Calculated properties

SiH2OCH(CH2N(CH3)2)(CH3) adsorbed on Si-terminated NiSi2(111); r2SCAN+rVV10//rev-vdW-DF2 (remark: the same calculation in rev-vdW-DF2 missed its lab check); formation energy relative to CH4(g), NH3(g), H2O(g), SiH4(g) and H2(g) 2.68 eV
mono-Cl-terminated Si(100)-(2×1) (one Cl bonded to each dimer atom), etch step Cl2(g) → Cl (held as an anion, near the surface but with no covalent bond to it) + Cl (on the site's own Si and its neighbour Ge), with the surface's Si-Ge (the named bond) parted (the first reaction of Cl2 near the Si-Ge dimer bond of (*Ge)2(*GeCl)SiCl; Ge in place of three of the site's Si neighbours), 1.18 nm² slab cell; transition-state theory on rev-vdW-DF2//r2SCAN+rVV10 (remark: r2SCAN+rVV10 missed its lab check on barriers; another bond may react more easily); common logarithm of the reaction frequency per free site in s⁻¹ at 25 °C, gas supplied at 1 Torr -3.6; common logarithm of the reaction frequency per free site in s⁻¹ at 250 °C, gas supplied at 1 Torr -1.0; common logarithm of the reaction frequency per free site in s⁻¹ at 600 °C, gas supplied at 1 Torr 0.5; log10 of the first-order rate constant in s⁻¹ for reaction of the adsorbed reactant at 25 °C 3.3; log10 of the first-order rate constant in s⁻¹ for reaction of the adsorbed reactant at 250 °C 6.9
interstitial H in amorphous Ga-Zn oxide (Ga:Zn = 2:1); r²SCAN (remark: a learned potential made the glass; not checked against measurements; in r2SCAN it would probably ionise first at some sites); site-to-site variation (standard deviation) of the lowest single-step migration energy, H moving among metals at charge -1 0.30 eV
amorphous In-Ga-Zn oxide (In:Ga:Zn = 4:2:3), O atom (bonded to 1 In, 2 Ga and 1 Zn; 3.03 Å from the defect) at interstitial H (charge +1; as a hydroxyl; nearest metals Zn at 2.5 Å, Zn at 2.5 Å, In at 2.5 Å, Ga at 2.8 Å and Ga at 2.8 Å); r²SCAN (remark: not checked against measurements; a learned potential made the glass; without the cell's charged background, about 0.2 eV higher per unit of positive charge; with the core hole its sign may differ); ΔE_B(O 1s, initial state) with respect to the pristine-film O average 0.79 eV; ΔE_B(O 1s, initial state) with respect to the same site in the defect-free cell 0.06 eV
unsupported (100) nanosheet comprising 6 cationic layers of orthorhombic Pbcn-Hf0.5Zr0.5O2, indexing cell: 4.9 × 5.7 × 5.2 Å, cation order: alternating Hf/Zr planes, H2O coverage: 1 per 30 Å² cell on each face; one-shot HSE06 on r2SCAN+rVV10 orbitals and geometries (remark: not checked against measurements; sensitive to the arrangement of H); Δ(E_vac − E_VBM) relative to the bare film (bulk VBM, mean of the two faces) -0.76 eV
AlH(N(CH3)3)* → Al(N(CH3)3)* + H* on Ni(111); optB88-vdW//rev-vdW-DF2 (remark: the same calculation in rev-vdW-DF2 missed its lab check); forward barrier E_a,fwd, referenced to the adsorbed reactant 0.03 eV
gas-phase dissociative ionization e⁻ + ZnCl(OPh) → Zn(OPh)⁺ + Cl + 2 e⁻; ωB97M-V//ωB97X-D3(BJ) (remark: not checked against measurements; a ground state's spin is unsure); 0 K thermochemical limit for the reaction 11.97 eV
InGaZnO4 (amorphous, low density, 4.75 g/cm³), O atom (bonded to 2 In, 1 Ga and 1 Zn; 2.94 Å from the defect) at an O vacancy (charge 0; the missing O was bonded to 2 In and 1 Zn; nearest metals In at 1.8 Å, Zn at 2.2 Å, In at 2.5 Å, Ga at 3.3 Å and In at 3.6 Å); r²SCAN (remark: such values missed their lab check; a learned potential made the glass; includes a lasting rearrangement of the glass); C_Q(¹⁷O) 3.16 MHz; asymmetry parameter of the nuclear quadrupole interaction 0.12
MFM capacitor at 0 V (ferroelectric: tetragonal P4mm BaTiO3 (001), both electrodes: Al (001)), 16 cation planes thick, ending in TiO2 below and BaO above, fcc Al strained to fit the film, abrupt single-domain model, polarized toward the top interface, polarity named as it started, at the interface that the polarization points away from; r2SCAN+rVV10 (remark: not checked against measurements; the film lost most of its polarization as it relaxed; an electrode reconstructed); areal number density of film O to electrode Al contacts 12.7 per nm²; shortest contact distance between film O and electrode Al atoms 1.88 Å; average O(film)–Al(electrode) contact distance 1.88 Å; areal number density of film Ti to electrode Al contacts 25.4 per nm²; shortest contact distance between film Ti and electrode Al atoms 2.90 Å; average Ti(film)–Al(electrode) contact distance 2.90 Å
TiN, at the r2SCAN equilibrium geometry; r2SCAN + Boltzmann transport with a constant mean free path (remark: this method missed its lab check); normal Hall coefficient at 295 K (low field, negative for n-type conduction) -0.873 ×10⁻¹⁰ m³/C
Si(001)-(2×1) with H on the surrounding sites and one subsurface C atom right under the reaction site, reaction Cl* + H* → HCl(g) (recombinative desorption) at neighbouring atoms of two dimers in one row (Si-Cl and Si-H), in-plane supercell area 2.36 nm²; r2SCAN+rVV10; difference in zero-point energy between the separated products and the reactant state (products minus reactant) -0.08 eV
wet chemical oxidation of the Si-Si bond of SiH(SiH3)2-SiH3 (Si cluster model) with aqueous H2SO5, one-step oxidation mechanism, with 3 additional explicit waters, etchant as a preformed complex at 1 M; ωB97M-V/C-PCM//B3LYP-D4 (remark: this method missed its lab check); reactant-complex free energy at 25 °C, referenced to the free reactants 38.3 kJ/mol; free energy of the product complex with respect to the isolated reactants at 25 °C -456.1 kJ/mol
clean β-Si3N4(0001), reaction AlMe2(OiPr) → AlMe(OiPr)* + Me* (dissociative adsorption), in-plane supercell area 1.50 nm²; r2SCAN+rVV10 (remark: not checked against measurements); reactant adsorption energy (negative if bound) -5.40 eV; reaction energy with the separated reactants as the zero of energy, to the product -6.63 eV; ΔE_rxn from the separated reactants to the product, at the most favourable site found -6.75 eV
bond-breaking step that turns adsorbed CH3NCHC into adsorbed CH2NCHC plus hydrogen adatom on Co/Si-terminated CoSi(100); harmonic transition-state theory on rev-vdW-DF2 (remark: this method missed its lab check on barriers); 200 °C forward rate constant, log10(k/s⁻¹) -0.1; 300 °C forward rate constant, log10(k/s⁻¹) 2.1; 400 °C forward rate constant, log10(k/s⁻¹) 3.7; base-10 logarithm of the per-site reverse rate constant in s⁻¹ at 300 °C and unit coverages 9.6
atomic C adsorbed on Mo(110) precovered with 6.2 O per nm², 1.12 nm² cell; rev-vdW-DF2 (remark: the layer rearranges into a higher form than its reference, and a lower one may exist); sum of net atomic Bader charges over the adsorbate -1.42 e; ΔΦ_ads 0.01 eV; highest harmonic wavenumber of the adsorbate 812 cm^-1
Si–Si bond oxidation by H2O2 in the presence of HCl in water (Si(SiH3)2(OH)-SiH3 cluster model of Si), 1 mol dm⁻³ preassociated etchant, 3 further water molecules treated explicitly, oxidation in more than one elementary step; ωB97M-V/SMD//B3LYP-D4 (remark: this method missed its lab check; the change with temperature is unreliable); Gibbs free energy of activation ΔG‡ at 80 °C for the greatest climb from the reactants or any previously reached minimum 126.9 kJ/mol; log10(k_Eyring/s⁻¹) per bond at 80 °C with 1 mol/L pre-associated etchant -5.9
the reaction cyclo[CCHCHCHCHCH]* → cyclo[CCCHCHCHCH]* + H* on Mo/N-terminated β-Mo2N(001); harmonic transition-state theory on optB88-vdW//rev-vdW-DF2 (remark: the same calculation in rev-vdW-DF2 missed its lab check on barriers); 200 °C forward rate constant, log10(k/s⁻¹) 9.7; 300 °C forward rate constant, log10(k/s⁻¹) 10.3; 400 °C forward rate constant, log10(k/s⁻¹) 10.8; base-10 logarithm of the per-site reverse rate constant in s⁻¹ at 300 °C and unit coverages 8.3
uncovered (111) face of platinum, surface Pt atom (bonded to 9 Pt, and to Ru of the adsorbate; level with the adsorbate-free surface's top heavy atom) beside the adsorbed product of the step Ru(dmbd)(CO)3 → C9H9O3Ru* + H* (Ru(dmbd)(CO)3 dissociates at a C-H bond of one of the diene's methyls; dmbd = 2,3-dimethylbutadiene), at a coverage of 0.94/nm²; r2SCAN+rVV10 (remark: the program warned about the relaxation's electronic state; the product may have lower forms); shortest Pt-Pt bond distance 2.69 Å; d_max(Pt–Pt) 2.88 Å; length of the Pt-Ru bond to the adsorbed species 2.84 Å
gas-phase reaction VCl3(NEt2) → VCl3 + NEt2; a collision-limit estimate on ωB97M(2)//PBE0-D3(BJ) (remark: not checked against measurements); maximum possible log10 k∞ at 200 °C, k∞ in s⁻¹ -13.5; maximum possible log10 k∞ at 300 °C, k∞ in s⁻¹ -7.8; maximum possible log10 k∞ at 400 °C, k∞ in s⁻¹ -3.7
HF2⁻-mediated Si–N bond breaking in the SiF3-NHSiH3 cluster model of silicon nitride in water, no further explicit waters, etchant at 1 mol/L, associative path; PBE0-D3(BJ)/SMD//B3LYP-D4 (remark: this method missed its lab check; with so few waters the separated reactants lie too high, so the etchant seems too reactive); reactant-complex free energy at 25 °C, referenced to the free reactants 10.0 kJ/mol; first transition-state free energy referenced to the reactants at infinite separation (silicon–fluorine bond formation, 25 °C) 17.0 kJ/mol; relative Gibbs energy of intermediate 1 (adduct, 25 °C, separated reactants = 0) -26.6 kJ/mol; free energy of the second transition state (Si–F bond formation and hydrogen transfer) with respect to the isolated reactants at 25 °C 11.7 kJ/mol; free energy of intermediate 2 (an adduct) with respect to the isolated reactants at 25 °C -88.2 kJ/mol; free energy of the product complex with respect to the isolated reactants at 25 °C -66.9 kJ/mol
amorphous SiO2 surface bearing 4.1 OH groups per nm², reaction O-H* + RuCp2 → O-Ru(C5H5)* + CpH (RuCp2 = bis(cyclopentadienyl)ruthenium) at a full inhibitor layer of bis(dimethylamino)dimethylsilane (bound by SiMe2(NMe2)2 + H* → SiC4H12N* + C2H7N; 2.1 per nm²), 1.45 nm² slab cell, gas phase at 10 Pa; transition-state theory on HSE06-D3(BJ)//r2SCAN+rVV10 (remark: not checked against measurements; one patch of a glass that a learned potential made; the separated products may be too high; the slab has a lower form; with estimated vibrations); Arrhenius activation energy for product desorption into the gas phase at 250 °C 0.90 eV; log10 of the desorption rate constant of the gaseous product in s⁻¹ at 250 °C 9.3
β-Ga2O3 in C2/m, Fe dopant on a Ga site (Fe_Ga), Ga site, CN = 6 (O), d_avg = 2.00 Å, M = 5 μB (q = 0), 4 μB (q = -1); HISS + one-dimensional multiphonon theory with HSE06 coupling (remark: this level is far from its measurements; such values missed their lab check badly, and real capture can be far faster); σ_n (direct multiphonon, 300 K, q = 0) 4.4e-16 cm²
gaseous AlBr3(PMe3), name: tribromo(trimethylphosphine)aluminium; ωB97M-V//ωB97X-D3(BJ) (remark: not checked against measurements); vertical ionisation energy (VIE) 9.65 eV; adiabatic IP 9.02 eV; EA (adiabatic) 0.15 eV; anion vertical electron detachment energy (VEDE) 1.64 eV
clean (10-10) surface of AlN, Cl atom (in BCl2; bonded to B, and to Al of the surface) of reacted BCl3 (split into BCl2 (on Al and N) and Cl (on Al)), at a coverage of 1.08/nm²; PBEsol ΔSCF on r2SCAN+rVV10 geometries (remark: not checked against measurements; other products may be lower); Cl 2p3/2 core-electron binding energy shift (ΔCEBE) relative to Cl bound to B in an isolated BCl3 molecule -0.69 eV
reaction of adsorbed cyclo[CCH2CH2CHCHCH2CHCH] with adsorbed O to adsorbed cyclo[CCCH2CH2CHCHCH2CH] and OH on Rh(211); r2SCAN+rVV10//rev-vdW-DF2 (remark: not checked against measurements; the slab's lower magnetic state isn't used); energy change of the surface reaction, each species adsorbed on its own -0.46 eV
lateral Se divacancy within one Se sublayer of unsupported monolayer 2H-WSe2; dielectric-dependent range-separated hybrid r2SCAN; favoured charge state q for E_F in the middle of the gap 0.00 e; maximum stable charge state 0.00 e; q_min (stable charge states) -1 e
gas-phase dissociative electron attachment e⁻ + GeMe2(tBu) → GeMe2⁻ + tBu; ωB97M-V//ωB97X-D3(BJ) (remark: not checked against measurements); 0 K thermochemical limit for the reaction 1.18 eV
polar orthorhombic (Pca21) HfO2 with Sr on 6.25% of the cation sites and compensating vacancies on 3.12% of the O sites, with the dopants filling adjacent cation planes in turn, normal to the polar phase's b axis, stress-free, Hf30Sr2O62 cell, uniform polarization reversal with the polar and spacer layers swapping roles; r²SCAN (remark: not checked against measurements); ferroelectric switching barrier 96.8 meV per formula unit; energy difference between the reversed and initial states at fixed dopant positions 43.8 meV per formula unit; spontaneous polarization P_s (half the switched charge along c) 42.4 μC/cm2
elementary step Ta((CH3)3CN)_ad → Ta_ad + (CH3)3CN_ad on silicon-terminated TaSi2(10-12); rev-vdW-DF2 (remark: this method puts whole depositions too far uphill); energy change of the surface reaction, each species adsorbed on its own 0.68 eV
surface-hydroxylated m-HfO2(001) having 7.6 bridging hydroxyls (OH) per nm² and then taking up 0.9 HF/nm², 1.05 nm² slab cell; RPBE//r2SCAN+rVV10; ΔV_vac relative to the unmodified surface, referenced to the bulk-like potential in the slab interior -0.25 eV
gas-phase dissociation SiMe2(SiMe3) → SiMe(SiMe3) + CH3; B2GP-PLYP-D3(BJ)//ωB97X-D3(BJ) (remark: not checked against measurements); bond cleavage energy at 0 K 2.93 eV
interstitial H near the interface of Al2O3 on As-terminated In0.5Ga0.5As(001), 1.3 Å into the In0.5Ga0.5As from interface 2, the lower As-terminated (001) face of In0.5Ga0.5As against Al2O3, bonded to 1 As at charge +1, bonded to 1 As at charge -1; HSE06 (remark: one site in one model; shallow levels aren't counted); sole stable charge state within the In0.5Ga0.5As band gap 1 e